Simulation summary

1. Pb₂TiSnO₆ (Pmm2, No. 25): hybrid DFT (HSE06) cell parameter a 3.993 Å, b-axis lattice constant 7.924 Å, c-axis length 4.180 Å, crystallographic density Dx 8.498 g/cm³, mean NN distance 2.039 Å, mean interatomic distance between tin and its 6 nearest neighbouring atoms 2.056 Å
2. MgPdGa (I4mm, No. 107): WC (remark: doubtful: it includes the strain energy of another functional's geometry) formation energy per atom -0.6 eV per atom
3. MnZn3Te4 (P-42m), Bi substituting for Te, 1 in 16: mBEEF net μ_spin per cell 0.999 μB, max. atomic spin moment ms 4.349 μB
4. ZrFeNiPd3 (R3m): PET-OMat-S (machine-learned potential) ω_max(Γ) of the simulation cell 346.0 cm^-1
5. Al5N3O3 (Pmm2), neutral O vacancy (2-fold site), 44-atom cell: hybrid DFT (HSE06) calculated largest energy gap near the Fermi level 3.487 eV, calculated energy separation between the highest filled and lowest empty states 3.487 eV
6. BaCaNi₄Ge₂ (P6̄m2, No. 187), (112̄0)-oriented surface, 10.2 Å film: DFT (r2SCAN) surface energy 1.2 J m⁻²
7. NbMo₂Se₂Te₄ (P3m1, No. 156), Sb substituting for Te (site 3 of 4), 1 in 16: DFT (r2SCAN) (remark: doubtful: it includes the strain energy of another functional's geometry) ΔE_sub 1.3 eV
8. Pd₃Ag (P6₃/mmc, No. 194), (0001)-oriented surface, 4.6 Å film: DFT (r2SCAN) electronic DOS in a window of about ±0.2 eV centered on the Fermi energy 1.325 states/eV per atom